Pb<sub>2</sub>TiNbO<sub>6</sub> in P4/mmm, -1% biaxial strain in the (001) plane by PBEsol => atomic volume 12.5 Å³ per atom
Ba<sub>2</sub>AgSi in R3m by MS-B86bl => atomic volume 41.9 Å³ per atom
Mg2HfTiN4 in P2/m by r2SCAN => atomic volume 10.5 Å³ per atom
BaLuO<sub>6</sub>I in P312 by r2SCAN => atomic volume 16.5 Å³ per atom
Nb<sub>2</sub>WAl<sub>3</sub> in R-3m by r²SCAN+SOC => atomic volume 16.2 Å³ per atom
In<sub>2</sub>Ga<sub>2</sub>BAs<sub>5</sub> in I-4m2 by r2SCAN => atomic volume 22.9 Å³ per atom
Rh<sub>2</sub>CuAl<sub>3</sub> in P-3m1 by PET-OMat-S (machine-learned potential) => atomic volume 13.5 Å³ per atom
Ga<sub>2</sub>SiSe in I-42d, +0.5% biaxial strain in the (100) plane by PBEsol => atomic volume 23.1 Å³ per atom
Y4HfZrN6 in C2/m by r²SCAN+SOC => atomic volume 13.5 Å³ per atom
Na2TlBiI6 in R3 by r2SCAN => atomic volume 42.3 Å³ per atom
K2PbBr4 in C2/m by r2SCAN => atomic volume 36.2 Å³ per atom
Rb2GaScO4 in P2/m by MACE-MPA-0 (machine-learned potential) => atomic volume 14.5 Å³ per atom
ordered Cd<sub>0.6</sub>Hg<sub>0.4</sub>Se in I-4m2, +2% uniaxial strain along [100] by HSE12 => atomic volume 29.2 Å³ per atom
ordered In<sub>0.25</sub>Al<sub>0.5</sub>Ga<sub>0.25</sub>As<sub>0.25</sub>Sb<sub>0.75</sub> in Pm by r2SCAN => atomic volume 28.9 Å³ per atom
antifluorite Rh<sub>2</sub>As by SCAN => atomic volume 15.2 Å³ per atom
Sc<sub>2</sub>IrAg in Fm-3m by vdW-DF-cx => atomic volume 17.6 Å³ per atom